DFT results

As substituting for Se in a sheet of VSe2 (4.17% As) was studied in PBE, where its density of states within about 0.4 eV of the Fermi energy equals 0.605 states/eV per atom, its spin polarization near E_F equals 5.74 %, its total spin moment m_s of the cell equals 6.997 μ_B and its largest local spin magnetic moment μ_spin equals 0.665 μ_B. Tantalum replacing zirconium in hexagonal ZrOsP (P-62m, no. 189) (11.1% Ta substitution) was studied in PBEsol, where its density of states within about 0.4 eV of the Fermi energy equals 0.435 states/eV per atom. A neutral selenium vacancy (site 6 of 7) in trigonal NbW3SSe7 (P3m1, no. 156) (36-atom host supercell) was studied in rev-vdW-DF2, where its density of states within about 0.4 eV of the Fermi energy equals 0.236 states/eV per atom. Within LDA, trigonal CuAl5 (P-3m1, no. 164) is found to have a density of states within about 0.4 eV of the Fermi energy of 0.373 states/eV per atom. Within r2SCAN, Mg3Pt2Al (Fd-3m) is found to have a density of states within about 0.4 eV of the Fermi energy of 0.354 states/eV per atom. Within LDA, neutral antisite tellurium on the selenium sublattice (next to 3 Ti) in trigonal HfTiSe2Te2 (P3m1, no. 156) (24-atom host supercell) is found to have a density of states within about 0.4 eV of the Fermi energy of 0.341 states/eV per atom. orthorhombic W2CuAl5 (Cmmm, no. 65) ((110) biaxial strain, ε_∥ = +1.6%) was studied in PBE, where its density of states within about 0.4 eV of the Fermi energy equals 0.180 states/eV per atom. Zinc replacing aluminum (next to 4 Al and 8 Pt) in orthorhombic Pt5Al3 (Pbam, no. 55) (substitution level 1/12) was studied in PBE, where its density of states within about 0.4 eV of the Fermi energy equals 0.244 states/eV per atom. Within LDA (VWN), tetragonal Fe2Pt3Ni3 (P4mm, no. 99) is found to have a density of states within about 0.4 eV of the Fermi energy of 1.034 states/eV per atom, a spin polarization near E_F of -45.54 % and a largest local spin magnetic moment μ_spin of 2.944 μ_B. Within PBEsol, neutral antisite silicon on the germanium sublattice in orthorhombic Pt2GeSi (Pmc2_1, no. 26) (32-atom host supercell) is found to have a density of states within about 0.4 eV of the Fermi energy of 0.263 states/eV per atom. monoclinic Ni4Si3Ge (Pm, no. 6) was studied in PBEsol, where its density of states within about 0.4 eV of the Fermi energy equals 0.299 states/eV per atom. Ni substituting for Ru (site 2 of 4) in RuCo (P3m1) (6.25% Ni) was studied in PBEsol, where its density of states within about 0.4 eV of the Fermi energy equals 1.181 states/eV per atom, its spin polarization near E_F equals -3.48 %, its total spin moment m_s of the cell equals 17.78 μ_B and its largest local spin magnetic moment μ_spin equals 1.444 μ_B. Ag substituting for Ni in PtNiAl4 (I422) (25% Ag) was studied in revPBE+SOC, where its density of states within about 0.4 eV of the Fermi energy equals 0.418 states/eV per atom. Within PBEsol, rhombohedral In4Ga4Sb3AsBi4 (R3m, no. 160) is found to have a density of states within about 0.4 eV of the Fermi energy of 0.140 states/eV per atom and an energy relative to the composition-weighted average of InGaSbBi and InGaAsBi in their R3m forms of 12.96 meV per atom. Within LDA, cadmium replacing indium in alpha′-Ag3In (Pm-3m, no. 221) (substitution level 1/8) is found to have a density of states within about 0.4 eV of the Fermi energy of 0.299 states/eV per atom. cubic Ga4Sb3As (P-43m, no. 215) was studied in RPBE, where its density of states within about 0.4 eV of the Fermi energy equals 0.037 states/eV per atom.